- H migration at Pd(111) (toward the bulk), H coverage 10.1 nm⁻² (6 atoms/cell), the most weakly held atom hopping from its lowest-energy site in the top 2.15 Å to its lowest-energy site 2.15–4.3 Å down, the rest remaining on the surface, no tunneling: rev-vdW-DF2 + harmonic transition-state theory (remark: not checked against measurements) log10 of the rate constant in s⁻¹ (200 °C) 9.5, log10 of the rate constant in s⁻¹ (300 °C) 10.1, log10 of the rate constant in s⁻¹ (400 °C) 10.4